{"compound": "a-InGaZnO4", "system": "O atom (bonded to 2 In and 1 Ga; to 3 In and 1 Ga without the defect; 2.80 Å from the defect) at interstitial H (charge -1; as H on metal; nearest metals In at 1.7 Å, Ga at 1.9 Å, Ga at 2.9 Å, In at 3.4 Å and In at 3.5 Å)", "method": "r²SCAN", "remark": "not checked against measurements; a learned potential made the glass; usually not the lowest form at this charge; without the cell's charged background, about 0.2 eV higher per unit of positive charge; with the core hole its sign may differ", "initial-state contribution to the O 1s binding energy shift from the average over O atoms in the defect-free film [eV]": 0.06, "initial-state O 1s core-level binding energy shift relative to the same atom in the defect-free structure [eV]": -0.40}